DFT (r2SCAN) predicts that ClI₅Mg₃ in #157 (remark: doubtful: it includes the strain energy of another functional's geometry) has an energy of mixing from MgI2 and MgCl2 in the P-3m1 structure of 18.78 meV/atom.